Q: What does band alignment in G0W0 (on r2SCAN's bands) give for Cs2HfI4Br2(110) [Imm2, no. 44] (remark: about 0.4 eV more on a face of like energy)?
A: The hole driving force for water oxidation (G0W0, pH 7) is 1.74 eV.